First-principles data

According to transition-state theory on rev-vdW-DF2//r2SCAN+rVV10, the reaction Ru(EtCp)(NC4H4) → C11H12NRu* + H* (by C-H scission; Ru(EtCp)(NC4H4) = (ethylcyclopentadienyl)(pyrrolyl)ruthenium) at a full inhibitor layer of butanethiol (bound by BuSH → C4H9S* + ½ H2; 6.1 per nm²) on bare Cu(111) slab (at a gas pressure of 10 Pa, in a 1.48 nm² simulation cell) (remark: not checked against measurements; a surface atom is drawn up, over an unknown barrier; from a constrained structure, not a true saddle; with estimated vibrations) has an Arrhenius activation energy for reaction from the adsorbed state (250 °C) of 4.50 eV, a log10(k/s⁻¹) from the adsorbed state at 250 °C of -29.7 and a log10 of the reactive sticking probability at 250 °C of -45.1.

At the transition-state theory on optB88-vdW//r2SCAN+rVV10 level, the reaction C5H7O2* + H2O → Hacac + OH* at a full inhibitor layer of acetylacetone (enol) (bound by Hacac + OH* → C5H7O2* + H2O; 3.3 per nm²) on amorphous HfO2 with 6.7×10¹⁴ OH/cm² (at a gas pressure of 10 Pa, in a 1.19 nm² simulation cell) (remark: r2SCAN+rVV10 missed its lab check on layers' densities and losses; a lower path may exist; one patch of a glass that a learned potential made; the saddle may be that of another motion) shows an Arrhenius activation energy for reaction from the adsorbed state (250 °C) of 1.96 eV, a log10(k/s⁻¹) from the adsorbed state at 250 °C of -6.3, a log10(k_rev/s⁻¹) at 250 °C of 12.2 and a log10 of the reactive sticking probability at 250 °C of -14.8.

According to transition-state theory on rev-vdW-DF2//r2SCAN+rVV10, the reaction O-H* + GaCl3 → O-GaCl2* + HCl at a full inhibitor layer of (dimethylamino)trimethylsilane (bound by SiMe3(NMe2) + H* → SiC3H9* + C2H7N; 2.8 per nm²) on amorphous SiO2 with 4.1×10¹⁴ OH/cm² (at a gas pressure of 10 Pa, in a 1.45 nm² simulation cell) (remark: not checked against measurements; includes a rearrangement of the surface; one patch of a glass that a learned potential made; the slab has a lower form; with estimated vibrations) has an Arrhenius activation energy for reaction from the adsorbed state (250 °C) of 0.98 eV, a log10(k/s⁻¹) from the adsorbed state at 250 °C of 3.7, a log10(k_rev/s⁻¹) at 250 °C of 11.4 and a log10 of the reactive sticking probability at 250 °C of -9.0.

According to transition-state theory on r2SCAN+rVV10, the reaction HfCl4 → HfCl3* + Cl* at a full inhibitor layer of aniline (bound by aniline → C6H6N* + ½ H2; 4.0 per nm²), less one molecule per cell, on Ru(0001)-(2×2)-O (0.25 ML, hcp sites) (at a gas pressure of 10 Pa, in a 1.76 nm² simulation cell) (remark: not checked against measurements; from a constrained structure, not a true saddle; with estimated vibrations) has an Arrhenius activation energy for reaction from the adsorbed state (250 °C) of 0.09 eV, a log10(ν / s⁻¹) of the reaction out of the adsorbed state at 250 °C of 13.1, a log10(k/s⁻¹) from the adsorbed state at 250 °C of 12.2, a log10(k_rev/s⁻¹) at 250 °C of 7.4 and a log10 of the reactive sticking probability at 250 °C of 0.0.

According to transition-state theory on r2SCAN+rVV10, the reaction [C6H5N]H* + Mn(iPr-amd)2 → [C6H5N]Mn(iPr-amd)* + HiPr-amd (Mn(iPr-amd)2 = bis(N,N'-diisopropylacetamidinato)manganese) at a full inhibitor layer of aniline (bound by aniline → C6H6N* + ½ H2; 4.5 per nm²) on pristine (100) surface of TiN (at a gas pressure of 10 Pa, in a 1.78 nm² simulation cell) (remark: not checked against measurements; a structure isn't fully relaxed; from a constrained structure, not a true saddle; with estimated vibrations) has an Arrhenius activation energy for reaction from the adsorbed state (250 °C) of 4.99 eV, a log10(ν / s⁻¹) of the reaction out of the adsorbed state at 250 °C of 12.1, a log10(k/s⁻¹) from the adsorbed state at 250 °C of -36.0 and a log10 of the reactive sticking probability at 250 °C of -50.9.

At the transition-state theory on r2SCAN+rVV10 level, the reaction HfCp(NMe2)3 → C11H22HfN3* + H* (by C-H scission, on the surface's metal atoms; HfCp(NMe2)3 = (cyclopentadienyl)tris(dimethylamido)hafnium) on W(110), with half a layer of O in threefold hollows (2×1) (1.13 nm² cell, gas at 10 Pa) (remark: this method missed its lab check on sticking probabilities; crowded by its periodic images) shows an Arrhenius activation energy for reaction from the adsorbed state (250 °C) of 0.79 eV, a log10(ν / s⁻¹) of the reaction out of the adsorbed state at 250 °C of 12.2, a log10(k_rev/s⁻¹) at 250 °C of 3.4 and a log10 of the reactive sticking probability at 250 °C of -1.7.